Calculated properties

1. Sr2SnO4(001) surface (P42/ncm), top layer 2 O, then 2 Sr: r²SCAN theoretical surface bandgap Eg 3.43 eV
2. Bi2Fe2Ga2O9 (Pbam), (010) surface, ending in Bi over 2 O and Ga: r2SCAN+U theoretical surface bandgap Eg 1.92 eV
3. GdScO3(10-10) surface (P63/mmc), top layer ScO2, then Gd2O2: r²SCAN theoretical surface bandgap Eg 3.23 eV
4. Ba3P4 (Fdd2), (010) surface, ending in BaP over BaP2: r2SCAN+rVV10 theoretical surface bandgap Eg 0.51 eV
5. AgMo3O6(PO4)2(10-1) surface (P21/m), top layer Ag (out of AgMo), then 2 O, Mo, O, O, O, O, Mo (out of AgMo) and P: r2SCAN+U theoretical surface bandgap Eg 1.44 eV
6. SrLaAuTe2S(130) surface (Cmcm), top layer Au, then S: r2SCAN+rVV10 theoretical surface bandgap Eg 1.04 eV
7. 2H-SiC(11-20) surface, top layer SiC, then SiC: r²SCAN theoretical surface bandgap Eg 1.98 eV
8. wurtzite ZnO(21-30) surface, top layer ZnO, then ZnO: r²SCAN theoretical surface bandgap Eg 1.24 eV
9. Fe2(SeO3)3(10-11) surface (P63/m), top layer O, then Se: r2SCAN+U theoretical surface bandgap Eg 2.61 eV
10. LaAlH6(11-20) surface (R-3m), top layer 2 H, then LaAlH2: r²SCAN theoretical surface bandgap Eg 2.67 eV
11. Al2TiO5(100) surface (Cmc21), top layer Al2TiO5, then Al2TiO5: r²SCAN theoretical surface bandgap Eg 3.31 eV
12. C6H5Br3Se(021) surface (C2/c), top layer H (out of HBr), then half a layer of C2H2Br2, H, C, C, Br (out of HBr) and H: r2SCAN+rVV10 theoretical surface bandgap Eg 1.82 eV
13. CuPt-ordered Ga0.5Al0.5As(11-20) surface (R3m), top layer GaAlAs2, then GaAlAs2: r²SCAN theoretical surface bandgap Eg 1.34 eV
14. double perovskite Sr2InNbO6(010) surface (P21/c), top layer O, then O: r²SCAN theoretical surface bandgap Eg 2.51 eV
15. IrP2 (P21/c), (001) surface, ending in P over P and Ir: r²SCAN theoretical surface bandgap Eg 0.00 eV
16. ZrVO4(110) surface (C2/m), top layer O, then O and V: r2SCAN+U theoretical surface bandgap Eg 1.25 eV
17. Ca2ScRuO6 (P21/c), (010) surface, ending in O over O and Ca: r²SCAN theoretical surface bandgap Eg 0.78 eV
18. Rb4Fe2S5(01-1) surface (P-1), top layer Rb, then 2 Rb: r2SCAN+rVV10 theoretical surface bandgap Eg 1.29 eV
19. smithsonite (ZnCO3) (R-3c), (01-18) slab, top layer O, then ZnCO: r²SCAN theoretical surface bandgap Eg 3.86 eV
20. Ba2Bi2O2S3 (C2/m), (20-1) surface, ending in S over Bi: r2SCAN+rVV10 theoretical surface bandgap Eg 1.88 eV
21. Au2O3(010) surface (Fdd2), top layer O, then Au: r²SCAN theoretical surface bandgap Eg 0.53 eV
22. K2MoO4 (C2/m), (001) surface, ending in O over O and K: r²SCAN theoretical surface bandgap Eg 4.78 eV
23. LaCuOSe (P4/nmm), (100) surface, ending in LaCuOSe over LaCuOSe: r²SCAN theoretical surface bandgap Eg 1.84 eV
24. NdP5 (P21/m), (010) surface, ending in half a plane of NdP over P: r²SCAN (remark: 4f levels left out) theoretical surface bandgap Eg 0.18 eV
25. Pb3Bi2S6(010) surface (C2/m), top layer Pb3Bi2S6, then Pb3Bi2S6: r2SCAN+rVV10 theoretical surface bandgap Eg 0.76 eV
26. BaCaSiS4(10-1) surface (P21/m), top layer Ca, then 3 S: r2SCAN+rVV10 theoretical surface bandgap Eg 2.99 eV
27. NaGdSe2(10-11) surface (R-3m), top layer half a layer of Na, then Se: r2SCAN+rVV10 theoretical surface bandgap Eg 2.12 eV
28. alpha-ZnP2O6(110) surface, top layer O, then P: r²SCAN theoretical surface bandgap Eg 4.68 eV
29. BaMn(CO3)2(01-12) surface (R-3), top layer O, then C, O, O and BaMn: r2SCAN+U theoretical surface bandgap Eg 4.12 eV
30. Tl2PbGeS4(010) surface (P21/c), top layer Tl, then S, 2 S (out of GeS2), Ge (out of GeS2), TlPb, S, S, TlPb, Tl, S, GeS2 and GeS2: r2SCAN+rVV10 theoretical surface bandgap Eg 2.10 eV
31. Zn4CoO5 (P3m1), (11-20) surface, ending in Zn4CoO5 over Zn4CoO5, pattern: 1 of 2 that end so: r2SCAN+U theoretical surface bandgap Eg 0.75 eV
32. KCdGeAs2(010) surface (P-1), top layer Cd, then 2 As: r2SCAN+rVV10 theoretical surface bandgap Eg 1.03 eV